Crystal, Space group, Case, Theory, Result
cubic Er2CoS4, Fd-3m, -, DFT (PBE), volume per atom 22.8 A^3/atom
trigonal GaAlN2, P3m1, +3% strain applied along the [0001] axis, DFT (PBE), theoretical band gap 2.61 eV